{"compound": "As4SeS", "space_group": "Pc, #7", "system": "at a pressure of 2 GPa", "method": "rev-vdW-DF2", "density of states within about 0.4 eV of the Fermi level [states/eV per atom]": 0.378}
{"compound": "Sn2Cu5Te7 (tin copper telluride)", "space_group": "C2, #5", "system": "-2% axial strain in the [001] direction", "method": "DFT-PBEsol", "density of states within about 0.4 eV of the Fermi level [states/eV per atom]": 0.267, "energy relative to the unstrained cell [meV/atom]": 1.319, "uniaxial stress, positive in tension [GPa]": -0.804}
{"compound": "In3Al3N4As2", "space_group": "P3m1, #156", "method": "DFT (LDA)", "density of states within about 0.4 eV of the Fermi level [states/eV per atom]": 0.071}
{"compound": "Pb3Ge7C2", "space_group": "Cm, #8", "system": "cell parameters taken from Sn3Ge7C2", "method": "optB86b-vdW", "density of states within about 0.4 eV of the Fermi level [states/eV per atom]": 0.316}
{"compound": "WTa3O8 (tungsten tantalum oxide)", "space_group": "Cmmm, #65", "method": "DFT-PBEsol", "density of states within about 0.4 eV of the Fermi level [states/eV per atom]": 0.445}
{"compound": "ZrCo6Ge3Si3", "space_group": "P-6m2, #187", "system": "at a pressure of 3 GPa", "method": "MS2", "density of states within about 0.4 eV of the Fermi level [states/eV per atom]": 0.466}
{"compound": "Sr3ZrIrO7 (strontium zirconium iridium oxide)", "space_group": "I4mm, #107", "method": "DFT-PBEsol", "remark": "doubtful", "density of states within about 0.4 eV of the Fermi level [states/eV per atom]": 0.306, "largest spin moment on one atom [μB]": 0.197}
{"compound": "SrLaCuO4 (strontium lanthanum copper oxide)", "space_group": "Cmcm, #63", "method": "WC", "density of states within about 0.4 eV of the Fermi level [states/eV per atom]": 0.255}